Calculated properties

Compound & Symmetry & System & Functional & Remark & Maximum zone-center phonon frequency (no LO-TO splitting) [1/cm] \\
\hline
InLuY$_{2}$Mg$_{2}$ & P$\bar{3}$m1 & -1.5% biaxial strain in the (0001) plane & PBEsol & without LO-TO splitting & 240 \\